First-principles data

crystal	symmetry	case	theory	remark	on-site spring constant k_min of hafnium in the most compliant direction [eV/Å²]	on-site IFC of Hf (intermediate axis) [eV/Å²]	Hf self-force constant along the stiffest principal axis [eV/Å²]
β-silicon nitride	P6₃/m, no. 176	Hf_Si center, charge -2	PBEsol	its small supercell probably lowers the symmetry	19.1	37.2	37.7